With DFT-r2SCAN, we obtain for AgMn4S8 (space group F-43m) a color coordinate L* of 66, a colour parameter a* of 3, a CIELAB b* (+ yellow, − blue) of -2 and a CIE 1976 a,b chroma of 4. With DFT-r2SCAN, we obtain for LiHoGe (space group P6̄2m) a color coordinate L* of 76, a colour parameter a* of 2, a CIELAB b* (+ yellow, − blue) of -4 and a CIE 1976 a,b chroma of 4. Calculations on Pd₄Cu₃Sn (space group P4/mmm) with DFT-r2SCAN yield a color coordinate L* of 82, a colour parameter a* of 1, a CIELAB b* (+ yellow, − blue) of 7 and a CIE 1976 a,b chroma of 7. Calculations on La₂Zn₅Si (space group Cmcm) with DFT-r2SCAN yield a color coordinate L* of 79, a colour parameter a* of 0.00, a CIELAB b* (+ yellow, − blue) of 0.00 and a CIE 1976 a,b chroma of 1.